With RPBE, we obtain for Al substituting for Ir at the asymmetric 52.2° grain boundary (3 -4 0)/(2 -11 10) (Σ75) in CsCl-type IrAl (lowest arrangement found, 5.95 antisite atoms per nm²) (remark: not checked against measurements; a lower structure may exist) a per-antisite average segregation energy relative to a bulk IrAl substitutional site (negative values favour segregation) of -1.78 eV.